- gas-phase ion-pair dissociation e⁻ + FeBr₂(CO)₂ → FeBr(CO)₂⁺ + Br⁻ + e⁻: CCSD(T)//ωB97X-D3(BJ) (remark: not checked against measurements) thermodynamic threshold energy at 0 K 7.33 eV
- gas-phase dissociative electron attachment e⁻ + Nb(SiMe3)Cl4 → NbCl4 + SiMe3⁻: ωB97M-V//ωB97X-D3(BJ) (remark: not checked against measurements) thermodynamic threshold energy at 0 K 0.70 eV
- gas-phase dissociative electron attachment e⁻ + Se(OH)(OtBu) → Se(OH) + OtBu⁻: ωB97M-V//ωB97X-D3(BJ) (remark: not checked against measurements) thermodynamic threshold energy at 0 K 0.69 eV
- gas-phase dissociative electron attachment e⁻ + Pt(vtms)(CO)2 → Pt(vtms)(CO)⁻ + CO, vtms: vinyltrimethylsilane: ωB97M-V//ωB97X-D3(BJ) (remark: not checked against measurements) thermodynamic threshold energy at 0 K 0.42 eV
- gas-phase dissociative ionization e⁻ + LaCl3(NHMe2) → LaCl2(NHMe2)⁺ + Cl + 2 e⁻: CCSD(T)//ωB97X-D3(BJ) (remark: not checked against measurements) thermodynamic threshold energy at 0 K 10.65 eV
- the gas-phase dissociative ionization e⁻ + Zr(OMe)4 → Zr(OMe)3 + OCH3⁺ (rearranged) + 2 e⁻: CCSD(T)//ωB97X-D3(BJ) (remark: not checked against measurements) thermodynamic threshold energy at 0 K 12.07 eV
- the gas-phase dissociative ionization e⁻ + VO(OEt)3 → V(OEt)3⁺ + O + 2 e⁻: ωB97M-V//ωB97X-D3(BJ) (remark: not checked against measurements) thermodynamic threshold energy at 0 K 12.39 eV
- gas-phase dissociative ionization e⁻ + Pt(CO)2(thf) → Pt(CO)(thf) + CO⁺ + 2 e⁻, thf: tetrahydrofuran: ωB97M-V//ωB97X-D3(BJ) (remark: not checked against measurements) thermodynamic threshold energy at 0 K 14.97 eV
- gas-phase dissociative electron attachment e⁻ + SiMe3(OiPr) → SiMe3 + OiPr⁻: CCSD(T)//ωB97X-D3(BJ) (remark: not checked against measurements) thermodynamic threshold energy at 0 K 3.37 eV
- the gas-phase dissociative ionization e⁻ + Mo(C2H4)(CO)3 → Mo(CO)3⁺ + C2H4 + 2 e⁻: CCSD(T)//ωB97X-D3(BJ) (remark: not checked against measurements) thermodynamic threshold energy at 0 K 9.34 eV
- gas-phase dissociative electron attachment e⁻ + Sn(OH)(iPr-amd) → Sn(OH) + iPr-amd⁻, iPr-amd: N,N'-diisopropylacetamidinato: ωB97M-V//ωB97X-D3(BJ) (remark: not checked against measurements) thermodynamic threshold energy at 0 K 1.68 eV
- reaction Co(CF₃)(CO)₃(g) + e⁻ → Co(CF₃)(CO)₂(g) + CO⁺(g) + 2e⁻: B2GP-PLYP-D3(BJ)//ωB97X-D3(BJ) (remark: not checked against measurements; a ground state's spin is unsure) thermodynamic threshold energy at 0 K 15.88 eV
- dissociative ionization of gaseous Cr(CO)₄(OH₂) to Cr(CO)₃(OH₂)⁺ + CO + 2e⁻ by electron impact: r2SCAN-D4//ωB97X-D3(BJ) (remark: not checked against measurements; a ground state's spin is unsure) thermodynamic threshold energy at 0 K 8.63 eV
- gas-phase dissociative electron attachment e⁻ + GeMe3(dmp) → GeMe2(dmp) + CH3⁻, dmp: 3-dimethylaminopropyl: ωB97M-V//ωB97X-D3(BJ) (remark: not checked against measurements) thermodynamic threshold energy at 0 K 3.35 eV
- gas-phase dissociative ionization e⁻ + ZrCl(NMe2) → ZrCl + NMe2⁺ (rearranged) + 2 e⁻: CCSD(T)//ωB97X-D3(BJ) (remark: not checked against measurements; a ground state's spin is unsure) thermodynamic threshold energy at 0 K 9.96 eV
- gas-phase ion-pair formation e⁻ + W(CO)5(NMe3) → W(CO)5⁻ + NMe3⁺ + e⁻: B2GP-PLYP-D3(BJ)//ωB97X-D3(BJ) (remark: not checked against measurements) thermodynamic threshold energy at 0 K 7.31 eV